CoGe(100)/GaSe(0001) (P63/mmc) was studied in r2SCAN+rVV10, where its d_min (film–substrate) equals 2.48 angstrom and its interface dipole potential step ΔV equals 0.448 eV.
Within r2SCAN+rVV10 with HSE06 band edges, the cubic La(100)/rhombohedral Al2O3(11-23) contact (remark: this method failed a lab check: a barrier's change between two metals on one substrate) is found to have a Schottky barrier Φn of 3.33 eV and a Schottky barrier Φp of 4.86 eV.
YI3(0001)/LaSeF(0001) was studied in r2SCAN+rVV10, where its ideal work of separation (W_sep) equals 0.194 J m-2, its d_min (film–substrate) equals 3.28 angstrom and its interface dipole potential step ΔV equals -0.168 eV.
Within r2SCAN+rVV10, rock-salt LuTe is found to have a shear modulus G of 24 GPa and a modulus of elasticity of 66 GPa.
a SrS(100)/CaSe(100) junction was studied in r2SCAN+rVV10 with HSE06 band edges, where its VBO (film relative to the substrate) equals -0.745 eV and its CBO (film relative to the substrate) equals -0.175 eV.
Within r2SCAN+rVV10, BaMg2As2(0001)/GaSb(111)A is found to have an ideal work of separation (W_sep) of 1.03 J m-2, a d_min (film–substrate) of 2.57 angstrom and an interface dipole potential step ΔV of -1.03 eV.
Within r²SCAN, a CoNi electrode on a-HfO2 (remark: a learned potential made the glass) is found to have a work function of the separated electrode of 4.37 eV and an unrelaxed W_sep of 2.00 J m-2.
Pm-3m Ca3SnO(110) on F-43m BeTe(110) was studied in r2SCAN+rVV10, where its ideal work of separation (W_sep) equals 0.864 J m-2, its d_min (film–substrate) equals 2.26 angstrom and its interface dipole potential step ΔV equals -1.96 eV.
PbClF(001)/Ca4Sb2O(001) was studied in r2SCAN+rVV10, where its ideal work of separation (W_sep) equals 0.475 J m-2, its d_min (film–substrate) equals 2.84 angstrom and its interface dipole potential step ΔV equals 0.566 eV.
Within HSE06+SOC, an In0.125Al0.125Ga0.75As/Ga0.9375In0.0625As heterostructure on a (001) GaAs substrate is found to have a CBO (second layer relative to the first layer) of -0.0478 eV, a VBO (first layer relative to the second layer) of -0.0408 eV, a calculated energy gap of the first layer of 1.28 eV and a calculated energy gap of the second layer of 1.19 eV.
a PbTi0.5Zr0.5O3/SrSnO3 heterostructure on a (001) SrSnO3 substrate was studied in a dielectric-dependent hybrid+SOC, where its VBO (first layer relative to the second layer) equals 1.52 eV, its calculated energy gap of the first layer equals 3.16 eV and its calculated energy gap of the second layer equals 4.28 eV.
Within r2SCAN+rVV10, F-43m GaSb(100) on C2/m Ga2O3(100) is found to have an ideal work of separation (W_sep) of 0.610 J m-2, a d_min (film–substrate) of 2.01 angstrom and an interface dipole potential step ΔV of 0.210 eV.
I4/mmm Ca4As2O(001) on P42/mnm SnO2(100) was studied in r2SCAN+rVV10 with HSE06 band edges, where its VBO (film relative to the substrate) equals 3.49 eV and its CBO (film relative to the substrate) equals 2.50 eV.
Within r2SCAN+rVV10 with HSE06 band edges, the Mg(10-11)/RbDyS2(10-14) contact (remark: this method failed a lab check: a barrier's change between two metals on one substrate; 4f levels left out) is found to have a Schottky barrier Φn of 0.447 eV and a Schottky barrier Φp of 2.69 eV.
Within r2SCAN+rVV10, SrTe(100)/trigonal La2O3(0001) is found to have an ideal work of separation (W_sep) of 0.744 J m-2, a d_min (film–substrate) of 2.43 angstrom and an interface dipole potential step ΔV of 0.184 eV.
Sn(100)/Ru2B3(10-10) was studied in r2SCAN+rVV10, where its ideal work of separation (W_sep) equals 2.16 J m-2, its d_min (film–substrate) equals 2.43 angstrom and its interfacial contact potential equals -0.973 eV.
Within r2SCAN+rVV10, ZnO(10-10)/BaO2H2(001) is found to have an ideal work of separation (W_sep) of 1.26 J m-2, a d_min (film–substrate) of 1.81 angstrom and an interface dipole potential step ΔV of 1.79 eV.
Within r2SCAN with HSE06 band edges, IrPt on amorphous SiO2 (remark: a learned potential made the glass; doubtful) is found to have a Schottky barrier Φp of 4.20 eV.
LuN(100)/GaAs(110) was studied in r2SCAN+rVV10, where its ideal work of separation (W_sep) equals 0.473 J m-2, its d_min (film–substrate) equals 2.99 angstrom and its interface dipole potential step ΔV equals -0.397 eV.
the interface between Cd and CdTe(110) was studied in r²SCAN, where its specific interface energy γi equals 0.536 J m-2.
YNiSb(110)/YF3(010) was studied in r2SCAN+rVV10, where its ideal work of separation (W_sep) equals 0.886 J m-2, its d_min (film–substrate) equals 2.29 angstrom and its interface dipole potential step ΔV equals 0.846 eV.
Fm-3m ScAs(100) on I-42d CdGeAs2(100) was studied in r2SCAN+rVV10, where its d_min (film–substrate) equals 2.38 angstrom and its interface dipole potential step ΔV equals -0.231 eV.
the NdS(100)/RbLuSe2(11-20) contact, lattice match 2 was studied in r2SCAN+rVV10 with HSE06 band edges (remark: this method failed a lab check: a barrier's change between two metals on one substrate; 4f levels left out), where its Schottky barrier Φn equals 0.283 eV and its Schottky barrier Φp equals 2.37 eV.
Within r2SCAN+rVV10, Fm-3m Cu(111) on P21/c Pt5Se4(001) is found to have an ideal work of separation (W_sep) of 1.98 J m-2, a d_min (film–substrate) of 2.38 angstrom and an interfacial contact potential of -0.444 eV.
Within r²SCAN, cubic Au1 Li2 Sn1 (space group F-43m) is found to have a total magnetic moment per atom of 0.00 Bohr magnetons per atom.
Within r²SCAN, the (132) surface of Mn5Co6Ga (space group Cmmm) is found to have a work function Φ of 4.44 eV.
Within r2SCAN+rVV10 with HSE06 band edges, I-42m Cu2CdSiTe4(001) on Fm-3m LiF(100) is found to have a VBO (film relative to the substrate) of 4.98 eV and a CBO (film relative to the substrate) of -5.73 eV.
hexagonal Ni9 P5 Sr1 (space group P63/mmc) was studied in r²SCAN, where its mean atomic volume equals 12.9 A^3/atom.
Within r2SCAN+rVV10, ErMg(110)/AlSb(110) (remark: this method failed a lab check: work of separation) is found to have an ideal work of separation (W_sep) of 1.72 J m-2.
Within r2SCAN+rVV10, V2AlC(0001)/GeAsSe(001) (remark: this method failed a lab check: work of separation) is found to have an ideal work of separation (W_sep) of 2.38 J m-2.
the NdMg2(110)/AlF3(11-20) contact was studied in r2SCAN+rVV10 with HSE06 band edges (remark: this method failed a lab check: a barrier's change between two metals on one substrate; 4f levels left out), where its Schottky barrier Φn equals 2.10 eV and its Schottky barrier Φp equals 8.64 eV.
Within r2SCAN+rVV10, Fm-3m Au(100) on Ia-3 AgSbF6(100), fit 3 is found to have a d_min (film–substrate) of 2.73 angstrom and an interface dipole potential step ΔV of -0.953 eV.